{"compound": "amorphous InGaZnO4 (cooled at 3 K/ps)", "system": "In atom (neighbours O at 2.06, 2.14, 2.17, 2.25, 2.27 and 2.37 Å; nearest metal Zn at 2.96 Å; 5.86 Å from the defect) at an O vacancy holding one H (charge 0; as H on metal; the missing O was bonded to 3 Ga; nearest metals Ga at 1.7 Å, Ga at 1.9 Å, Ga at 2.2 Å, Ga at 3.0 Å and Zn at 3.4 Å)", "method": "HSE06 on r²SCAN geometries", "remark": "a learned potential made the glass; this form is never the stable one in HSE06", "s-channel spin population in the atom's projector augmented-wave sphere [electrons]": 0.001, "α minus β p-electron population in the atom's PAW sphere [electrons]": 0.002, "d-projected spin population within the atomic PAW sphere [electrons]": 0.001}